C18H16BNO4 (space group Cc) by r²SCAN+rVV10 → effective mass of electrons in the [101] direction 15 m_0, effective mass mn* for electrons 28° away from [10−1] 34 m_0
rhombohedral Mg₃MnBr₈ (space group R-3m, rhombohedral) by r²SCAN+U+rVV10 → effective mass of electrons in the (001) plane 3.1 m_0, electron mass parallel to the c-axis 29 m_0
hexagonal Hf₂N₂Se (space group P6₃/mmc, hexagonal) by r2SCAN meta-GGA → effective mass of electrons in the (001) plane 0.36 m_0, electron mass parallel to the c-axis 0.72 m_0
Cu2NbV3(PO4)6 (space group P1) by r²SCAN+U → conduction-band effective mass 18° off the ac-plane normal 36 m_0
monoclinic Ba₂RhRuO₆ (space group C2/m, monoclinic) by r2SCAN meta-GGA → me* (2° from [100]) 6.0 m_0, electron effective mass along [010] 6.8 m_0, me* (2° from c*) 16 m_0
monoclinic Ca₄Te₃Br₂ (space group C2/m, monoclinic) by r²SCAN+rVV10 → electron effective mass along [010] 0.28 m_0, me* (7° from [100]) 0.60 m_0, me* (7° from c*) 4.5 m_0
monoclinic Li₂MgPuS₄ (space group P2/m, monoclinic) by r2SCAN meta-GGA → effective mass mn* for electrons 10° away from [10−1] 8.7 m_0, electron effective mass along [010] 28 m_0
Na3YI6 (space group C2) by r²SCAN+rVV10 → effective electron mass at 8° to the a* axis 1.4 m_0, electron effective mass at 8° from the c axis 1.7 m_0, electron effective mass along [010] 1.8 m_0